Simulation summary

1. amorphous phase of InGaZnO4 (270 K/ps quench), Ga atom (bonded to 5 O; 2.44 Å from the defect) at interstitial H (charge +1; as a hydroxyl; nearest metals Ga at 2.4 Å, Zn at 2.5 Å, Zn at 2.6 Å, In at 2.9 Å and Zn at 2.9 Å): LAK on r2SCAN geometries (remark: such values missed their lab check; a learned potential made the glass; includes a lasting rearrangement of the glass) NQCC C_Q for Ga-71 22.1 MHz